DFT results

| Formula | System | Method | Remark | Substitution energy (Ta taken from solid Ta, Si returned to solid Si) [eV] |
|---|---|---|---|---|
| Ta on one Si site 5.1 Å below the Si-terminated C49-TiSi2(021) surface | axes a < c < b | RPBE on rescaled rev-vdW-DF2 geometries | the same calculation in rev-vdW-DF2 missed its lab check on pure metals; the real surface would probably be partly covered by its own adatoms | 2.15 |